Simulation summary

Q: What does DFT-r2SCAN give for neutral Sc on the Y site (ScY) (site 3 of 3) in monoclinic AlSc₄Y₃N₈ (space group P2, #3) (32-atom cell)?
A: The mean outward shift of the defect site's first shell of neighbours is -0.058 Å and the largest shift of a host atom is 0.066 Å.